* CH₃C(C)CHC(CH₂)CH₃* + O* -> CH₃C(C)CHC(CH)CH₃* + OH* on Ru (0001): RPBE//rev-vdW-DF2 (remark: not checked against measurements) reaction energy relative to isolated adsorbed species, without coadsorbate interactions 0.19 eV
* diamond cubic Si [No. 227], substitutional Mo impurity, charge -1, spin 1/2, about D2d symmetry, nucleus: Si with 4 Si at 2.35 to 2.36 Å, 3.87 Å from the atom with the most spin, mean of 8 alike: HSE06 spin density integrated over the atom's Voronoi cell 0.002 electrons, p contribution to the site's PAW-sphere spin magnetisation 0.002 electrons
* rutile TiO₂, interstitial H, charge 0, spin 1/2, about C1 symmetry, nucleus: O with 3 Ti at 1.88 to 2.02 Å, 2.02 Å from the atom with the most spin: PBEsol on HSE06 geometries (remark: the sign means little, as η is near 1) ¹⁷O quadrupole coupling constant 0.97 MHz
* HfZrO₄ [No. 4], As substitutional on Hf, ordered alloy: r2SCAN nearest-neighbour distance d_NN of As (neighbour: O), charge +1 1.80 Å, arsenic displacement from the lattice site in the +1 charge state 0.29 Å, nearest-neighbour distance d_NN of As (neighbour: O), charge -1 1.85 Å, arsenic displacement from the lattice site in the -1 charge state 0.36 Å
* perovskite cell of 8 SrTiO₃ units with 4 of its strontium atoms replaced by barium, one quasi-random cell, (001) film clamped to the lattice of SrMoO3, space group Cc, pseudocubic axes a ≤ b: LDA (remark: not checked against measurements; for one orientation of the dopants; the cell is polar, so this may be a frozen ferroelectric's response; omits the quantum motion that keeps real SrTiO3 non-polar; includes local shifts around the defects) point-charge polarization with formal ionic charges 14.9 μC cm⁻²
* the reaction Rh(C2H4)2(Cp)* → Rh(C2H4)(Cp)* + C2H4* on Rh(111) precovered with 5.1 H per nm², 1.57 nm² cell: RPBE//rev-vdW-DF2 (remark: a lower path, on which other bonds change too, may exist; only an estimate, as no saddle converged) transition-state energy relative to that on the clean surface, both referenced to the gas phase -0.45 eV
* free-standing (100) slab of nonpolar orthorhombic (Pbcn) HfO₂ with 5 cation layers, indices based on a 4.9 × 5.7 × 5.2 Å unit cell, bare surfaces: HSE06 on r²SCAN+rVV10 geometries (remark: not checked against measurements; the k-mesh can miss a band edge) ionisation energy I (mean of top and bottom faces) 8.45 eV, electron affinity E_vac − E_C (avg. of both sides) 2.94 eV, calculated band gap E_g (counting any surface states) 5.51 eV
* low-density non-crystalline InGaZnO₄ (mass density 5.53 g/cm³), In atom (bonded to 5 O; 3.64 Å from the defect) at an O vacancy holding one H (charge +1; as H on metal; the missing O was bonded to 1 In and 2 Ga; nearest metals Ga at 1.8 Å, Ga at 1.8 Å, In at 2.2 Å, Zn at 3.4 Å and In at 3.4 Å): r2SCAN (remark: such values missed their lab check, which had only other elements; a learned potential made the glass; the sign means little, as η is near 1) ¹¹⁵In NQCC (C_Q) -193 MHz, asymmetry parameter η of the electric field gradient tensor 0.91
* Cd on In's site in free-standing monolayer InSe: HSE06 (remark: such sites, shapes and spins missed their lab check) total spin magnetisation (q = -1) 0.0 μ_B, d_min(Cd–Se) in charge state -1 2.70 Å, Cd Bader charge, charge state -1 0.53 e
* gaseous Mo(NH2)4⁻, doublet, anion of: tetraamidomolybdenum: ωB97M-V//ωB97X-D3(BJ) (remark: a ground state's spin is unsure) electronic energy difference E(quartet) − E(doublet) 0.14 eV
* rupture of the silicon–carbon bond of the low-k organosilicate model compound Si(OSiH₃)(OH)₂-CH₃ by HF in an aqueous medium, microsolvated by 3 extra waters, 1 mol/L etchant, associative route: PBE0-D3(BJ)/SMD//B3LYP-D4 (remark: this method missed its lab check) ΔG‡ at 25 °C (maximum rise in G from the reactants or any prior minimum) 161.4 kJ mol⁻¹, per-bond log10 TST rate (rate in s⁻¹) for 1 M etchant at T = 25 °C -15.5
* amorphous In-Zn-O with In:Zn = 5:1, O atom (bonded to 3 In; 1.74 Å from the defect) at interstitial H (charge +1; as a hydroxyl; nearest metals In at 2.6 Å, In at 2.7 Å, In at 2.7 Å, In at 2.8 Å and In at 3.0 Å): HSE06 on r²SCAN geometries (remark: such values missed their lab check; a learned potential made the glass; the sign means little, as η is near 1) C_Q (e²qQ/h) of ¹⁷O 4.05 MHz
* SrCd₂Ge₂ [No. 139], structure optimized with r2SCAN: PBEsol + Boltzmann transport with a constant mean free path (remark: not checked against measurements) orbital contribution to the transverse MR ratio (3-axis avg., B·λ = 100 T·nm) 2.5 %, orbital contribution to the transverse MR ratio (3-axis avg., B·λ = 1000 T·nm) 64 %, three-axis-averaged longitudinal orbital magnetoresistance at Bλ = 100 T·nm 1.3 %, three-axis-averaged longitudinal orbital magnetoresistance at Bλ = 1000 T·nm 18 %
* InAs [F-43m], Y on In's site at the intrinsic stacking fault on (111), charge 0: PBEsol on rescaled r²SCAN geometries (VASP) (remark: not checked against measurements) E_seg at the site nearest the fault plane, negative for binding -0.116 eV
* zinc-blende BP [F-43m], La on B's site: r²SCAN with HSE06 band edges (remark: not converged with the cell's size) ZPL energy for electron capture by the +1 charge state 1.31 eV
* AlH₂I adsorbed on the Al/Ni-terminated NiAl(110) surface: r²SCAN+rVV10//rev-vdW-DF2 (remark: the same calculation in rev-vdW-DF2 missed its lab check on binding energies) ΔG of adsorption at 200 °C and a pressure of 10 Pa, harmonic adsorbate model -1.13 eV, ΔG of adsorption at 300 °C and a pressure of 10 Pa, harmonic adsorbate model -0.87 eV, ΔG of adsorption at 400 °C and a pressure of 10 Pa, harmonic adsorbate model -0.60 eV
* InP [No. 216], pulled along [111] under a steady isostatic pressure of 4 GPa, otherwise free to deform, stress and strain zeroed after pressurization: PBEsol true tensile stress at 1% strain 1.12 GPa, true tensile stress at 2.5% strain 2.84 GPa, true tensile stress at 5% strain 5.69 GPa, true tensile stress at 7.5% strain 8.50 GPa, true tensile stress at 10% strain 11.1 GPa, true tensile stress at 12.5% strain 13.5 GPa
* single-layer GeSe with the SnS-type structure, +2% zigzag strain, transverse lattice parameter fixed, optimized from a polar starting geometry: r2SCAN (remark: not checked against measurements) σ_armchair (2D, tension positive) 0.34 N/m, 2D stress σ along the zigzag direction (σ > 0 for tension) 0.85 N/m
* ScAl₇N₈ [No. 8], Si substitutional on N, ordered compound, not a random alloy, Wyckoff site 2a, 4 × Al at d_avg = 1.94 Å: HSE06 nearest-neighbour distance d_NN of Si (neighbour: N), charge +5 1.76 Å, silicon displacement from the lattice site in the +5 charge state 1.52 Å, nearest-neighbour distance d_NN of Si (neighbour: Al), charge +1 2.34 Å, silicon displacement from the lattice site in the +1 charge state 0.19 Å, nearest-neighbour distance d_NN of Si (neighbour: Al), charge 0 2.28 Å, silicon displacement from the lattice site in the 0 charge state 0.12 Å
* TiN(111), with a full layer of F in the places of the next N, surface F atom (bonded to 3 Ti; level with the surface's top heavy atom; one of 12 alike): PBEsol ΔSCF on r²SCAN+rVV10 geometries (remark: its lab check passed, but had no case like this; an idealized termination) BE(F 1s) relative to the Fermi edge with single-line experimental calibration 685.89 eV
* gaseous SiH2(CH2tBu), name: dihydrido(neopentyl)silicon: ωB97M-V//ωB97X-D3(BJ) (remark: not checked against measurements) EA_ad 1.32 eV
* α-cristobalite SiO₂(101) with 4.9 Q³ silanols/nm², N atom (in a molecule with no bond to the surface; bonded to 2 C and Si; accepting an H bond from O) of intact adsorbed SiH(NMe2)3, coverage 0.61 × 10¹⁴ cm⁻²: PBEsol ΔSCF on r²SCAN+rVV10 geometries (remark: its lab check passed, but had no case like this) N 1s BE (vs. E_vac of the adsorbate-free surface, one-point calibration to experiment) 404.25 eV
* the gas-phase dissociative electron attachment e⁻ + FeH2 → FeH + H⁻: B2GP-PLYP-D3(BJ)//ωB97X-D3(BJ) (remark: not checked against measurements; spin-contaminated) thermodynamic threshold (T = 0 K) 2.56 eV
* gaseous SnBrI3, name: bromotriiodotin: ωB97M-V//ωB97X-D3(BJ) (remark: not checked against measurements) first vertical ionization energy 9.77 eV, adiabatic ionization energy (AIE) 9.32 eV, EA_ad 2.72 eV
* gas-phase reaction TaCl4(StBu) → TaCl4 + StBu: a collision-limit estimate on ωB97M-V//PBE0-D3(BJ) (remark: not checked against measurements) log10 of the upper limit to the high-pressure-limit rate constant (s⁻¹) at 200 °C -7.5, log10 of the upper limit to the high-pressure-limit rate constant (s⁻¹) at 300 °C -2.7, log10 of the upper limit to the high-pressure-limit rate constant (s⁻¹) at 400 °C 0.6
* amorphous Ga2O3, Ga atom (neighbours O at 1.83, 1.84, 1.85 and 1.87 Å; nearest metal Ga at 3.03 Å; 4.59 Å from the defect) at an O vacancy (charge +1; the missing O was bonded to 3 Ga; nearest metals Ga at 1.9 Å, Ga at 2.2 Å, Ga at 2.3 Å, Ga at 3.3 Å and Ga at 3.4 Å): HSE06 on r²SCAN geometries (remark: not checked against measurements; a learned potential made the glass; this method's Ga and In couplings were 30 to 70% too small in two measured radicals; the isotropic part lacks core polarization; this form is never the stable one in HSE06) isotropic ⁶⁹Ga hyperfine interaction A_iso 51.9 MHz, ⁶⁹Ga principal HFCC (smallest in magnitude) 49.0 MHz, principal value of A(⁶⁹Ga) with the second-largest magnitude 49.2 MHz, ⁶⁹Ga hyperfine coupling A_zz (largest-magnitude principal value) 57.6 MHz
* Mo [No. 229], unsupported (100) film with a thickness of 1.1 nm, made, slab of 7 atomic layers, ordered H adlayer (10.1 atoms/nm²) on the top surface, 300 K, transport along [001]: RPBE on rescaled r²SCAN geometries (remark: not checked against measurements; for the clean film: functionals differ widely on its moments) G_bal/G_bal,clean along the same crystal direction 0.882
* cubic BAs, La substitutional on B, charge-neutral defect, La displaced from the lattice site after relaxation: r²SCAN + T-matrix and Boltzmann transport (remark: this method missed its lab check; rough, as an atom is too loosely held to be harmonic; its structure depends on the supercell's size) lattice thermal conductivity κ_L (300 K, 1e17 defects/cm³) 1400 W m-1 K-1, lattice component of the thermal conductivity at 300 K with 1 × 10¹⁸ defects per cm³ 1050 W m-1 K-1, phonon thermal conductivity at 300 K and a defect density of 1 × 10¹⁹ cm⁻³ 355 W m-1 K-1, κ_latt(300 K) at a defect concentration of 1×10²⁰ cm⁻³ 73.4 W m-1 K-1
* gaseous TiCpF3, name: (cyclopentadienyl)trifluorotitanium: PBE0-D3(BJ)//ωB97X-D3(BJ) (remark: not checked against measurements) first vertical ionization energy 9.90 eV, adiabatic ionization energy (AIE) 9.34 eV, vertical electron affinity EA_v 0.42 eV, EA_ad 1.17 eV, vertical photodetachment energy of the anion 1.79 eV
* aq. HO₂⁻ oxidation of SiF₃-SnH₃ (Si-Sn bond, cluster model for SiGeSn), extra explicit H2O: 3, etchant: 1 mol/L, reaction type: multistep oxidation: ωB97M-V/C-PCM//B3LYP-D4 (remark: this method missed its lab check; no saddle was found, so a constrained structure stands in for it; in ωB97M-V/SMD it lies below a neighboring minimum, so is no barrier from that side) ΔG(TS3, Si–O formation) vs. separated reactants at 25 °C -68.5 kJ mol⁻¹
* amorphous In-Ga-Zn oxide (In:Ga:Zn = 1:1:2), In atom (neighbours O at 2.06, 2.07, 2.08, 2.17 and 2.23 Å; nearest metal Ga at 3.05 Å; 2.83 Å from the defect) at an O vacancy holding two H (charge +1; as two H on metals; the missing O was bonded to 1 In and 3 Zn; nearest metals Zn at 1.8 Å, Zn at 2.1 Å, In at 2.1 Å, Zn at 2.6 Å and Zn at 3.5 Å): LAK on r²SCAN geometries (remark: a learned potential made the glass; this form is never the stable one in HSE06) s-projected atomic spin population (PAW sphere) -0.002 electrons, p spin population ρ_p inside the atom's PAW sphere -0.002 electrons, n_d↑ − n_d↓ in the atom's PAW sphere 0.000 electrons
* SiO2 on Si0.75Ge0.25(001) strained to Si, model's 6 Si atoms bonded to two O and two Si in the Si0.75Ge0.25 in a stack: PBEsol on HSE06 geometries (remark: atoms' shifts narrowly missed their lab check; one small model of the interface; the alloy is an ordered stand-in; the frozen core made Si's shifts 12% too large in test molecules) mean initial-state Si 2p binding energy shift relative to the average in the Si₀.₇₅Ge₀.₂₅ interior 1.00 eV, lowest initial-state contribution to the silicon 2p chemical shift from the mean peak position inside the Si₀.₇₅Ge₀.₂₅ 0.77 eV, highest initial-state Si 2p core-level shift with respect to the mean in the Si₀.₇₅Ge₀.₂₅ interior 1.17 eV